Calculated properties

* InGaAl3N5 (space group R3m): HSE06 calculated largest spacing between adjacent energy levels near the Fermi level 2.339 eV, calculated highest occupied to lowest unoccupied eigenvalue gap 2.339 eV
* CSi3 (space group P3m1): PBEsol formation enthalpy 0.28 eV atom⁻¹
* IrFe2Ni (space group P4/mmm): PBE (remark: doubtful: the average over energy may be far from the value at the Fermi level itself, and can even change the other way) density of states within about 0.4 eV of the Fermi energy 1.218 states/eV per atom, degree of spin polarisation around E_F -30.47 %
* TiSi3C4(11-20) slab (space group P3m1), film thickness 6.3 Å: PBEsol electron affinity χ 3.88 eV
* KIn2Ga2(100) slab (space group I4/mmm), film thickness 11.5 Å: PBEsol calculated band gap 0.00 eV
* ilmenite-type LiNbO3 (space group R-3), (0001) surface, 4.7 Å film: r2SCAN VBM depth below vacuum 6.92 eV
* ordered Sn0.25Ge1.75C (space group Cm), Sb dopant on a Ge site (Sb_Ge) (site 1 of 7), 1 out of 21: r²SCAN+D3(BJ) (remark: doubtful: it includes the strain energy of another functional's geometry) substitution energy E_sub 1.01 eV
* SrCaO2 (space group R-3m): r2SCAN lattice parameter along the a axis 3.526 Å, lattice constant c 17.33 Å